First-principles data

r²SCAN+rVV10 run on MoReS8Ta2 (space group #8), sheet, 2 layers thick finished: DOS near E_F (about ±0.2 eV) = 0.323 states/eV per atom
DFT-PBEsol run on Mn2CdSi (space group P4/mmm), (110) surface, 3.9 Å film finished: DOS near E_F (about ±0.2 eV) = 0.840 states/eV per atom, spin polarisation in the vicinity of the Fermi level = -31.74 %, max. atomic spin moment m_s = 2.942 Bohr magnetons
vdW-DF-C09 run on Sn2Si2S4Te3Se, sheet (remark: doubtful: it includes the strain energy of another functional's geometry) finished: ΔH_f = -0.22 eV atom⁻¹
DFT-r2SCAN run on AlGaB4N6 (space group Pm), Ge substituting for B (site 1 of 4), 1 in 8 finished: net spin magnetization integrated over the cell = 0.998 Bohr magnetons, max. atomic spin moment m_s = 0.108 Bohr magnetons
DFT-PBE run on Al4As3F3 (space group #8) finished: ΔH_f = -1.54 eV atom⁻¹
DFT-PBEsol run on GeSb2SeTe3, neutral Te vacancy (next to 3 Ge and 3 Sb) in a sheet, 28-atom cell finished: geometric thickness (center to center of the outermost atoms) = 10.60 Å, mean radial displacement of the defect's first coordination shell (positive outward) = -0.093 Å, greatest distance moved by any host atom = 0.343 Å
DFT (LDA) run on Ba2PCl (space group R-3m), (11-20) surface, 4.6 Å film finished: electron affinity = 1.92 eV
DFT-PBEsol run on GeSi (space group #1), Ge_i^{0} center, 32-atom simulation cell, Si-rich chemical potentials finished: formation enthalpy = 3.28 eV